DFT results

| Compound | Symmetry | experiment | Functional | Result |
|---|---|---|---|---|
| Hf3MnIr2 | P-3m1, #164 | - | r2SCAN | density 16.03 g/cm³; energy above competing phases 69 meV/atom; cohesive energy 6.80 eV/atom; states at Fermi level 0.44 per eV per atom |
| chalcopyrite LiAlTe2 | - | - | r2SCAN | density 3.97 g/cm³; energy above competing phases -57 meV/atom; cohesive energy 3.28 eV/atom |
| α-SnS | Pnma, #62 | density 5.08 g/cm³ (orthorhombic), cohesive energy 682 kJ/mol (heats of formation) | r²SCAN+rVV10 | density 5.08 g/cm³; energy above competing phases -91 meV/atom; cohesive energy 3.77 eV/atom |
| Ba3InN | Amm2 | - | r2SCAN | density 5.01 g/cm³; energy above competing phases 62 meV/atom; cohesive energy 3.20 eV/atom; states at Fermi level 0.35 per eV per atom |